Q: What does a mean-field microkinetic model on rev-vdW-DF2 (worse than guessing on published processes) give for thermal ALD of Ru on Ru(10-15) from Ru(acac)3, then NH3 (doses: 10 Pa for 2 s then 100 Pa for 10 s, with 5 s purges, acac: acetylacetonate) (remark: this model missed its lab check; every site acts as a step edge in the model; the precursor already loosens a ligand as it lands; the model has no sink for the precursor's carbon, so any that stays limits growth; no growth of Ru, with solid C favoured; that may be false, as this functional puts deposition too far uphill)?
A: The net number of Ru atoms deposited per unit area per cycle at 100 °C is 0.00 atoms/nm², the net number of Ru atoms deposited per unit area per cycle at 200 °C is 0.00 atoms/nm², the net number of Ru atoms deposited per unit area per cycle at 300 °C is 0.00 atoms/nm² and the net number of Ru atoms deposited per unit area per cycle at 400 °C is 0.022 atoms/nm².

Task: estimate the a mean-field microkinetic model on optB88-vdW//rev-vdW-DF2 (worse than guessing on published processes) result for thermal ALD of RuSi on Ru/Si-terminated CsCl-type RuSi(110) from Ru(tmm)(CO)3, then SiH2Cl2 (doses: 10 Pa for 2 s then 100 Pa for 10 s, with 5 s purges, tmm: trimethylenemethane) (remark: this model missed its lab check; the model has no sink for the precursor's carbon, so any that stays limits growth; some by-products' volatility is assumed; no growth of RuSi; that may be false, as this functional puts deposition too far uphill).
Answer: net number of Ru atoms deposited per unit area per cycle at 100 °C 0.00 atoms/nm², net number of Si atoms deposited per unit area per cycle at 100 °C 0.00 atoms/nm², net number of Ru atoms deposited per unit area per cycle at 200 °C 0.00 atoms/nm², net number of Si atoms deposited per unit area per cycle at 200 °C 0.0053 atoms/nm², net number of Ru atoms deposited per unit area per cycle at 300 °C 0.018 atoms/nm² and net number of Si atoms deposited per unit area per cycle at 300 °C 0.027 atoms/nm²